Simulation summary

When the reaction CHNH2* → CHNH* + H* on Si-terminated TiSi(210) (axes b < c < a) is calculated with harmonic transition-state theory on rev-vdW-DF2 (remark: this method missed its lab check on barriers), the base-10 logarithm of the forward reaction rate constant in s⁻¹ at 200 °C is 1.8, the base-10 logarithm of the forward reaction rate constant in s⁻¹ at 300 °C is 3.8, the base-10 logarithm of the forward reaction rate constant in s⁻¹ at 400 °C is 5.3 and the log10 of the reverse rate constant in s⁻¹ at 300 °C, per site at unit coverages is 5.2.

When cyclo[C(CHCH)CHCHCHCH]* → cyclo[C(CHC)CHCHCHCH]* + H* on Co(0001) is calculated with harmonic transition-state theory on optB88-vdW//rev-vdW-DF2 (remark: the same calculation in rev-vdW-DF2 missed its lab check on barriers), the base-10 logarithm of the forward reaction rate constant in s⁻¹ at 200 °C is 8.8, the base-10 logarithm of the forward reaction rate constant in s⁻¹ at 300 °C is 9.6, the base-10 logarithm of the forward reaction rate constant in s⁻¹ at 400 °C is 10.1 and the log10 of the reverse rate constant in s⁻¹ at 300 °C, per site at unit coverages is 8.7.